## trigonal Ta2Nb2CN (P3m1, #156), -2% (0001) biaxial strain
PBEsol results
remark: without LO-TO splitting
highest Γ-point phonon frequency: 674 cm⁻¹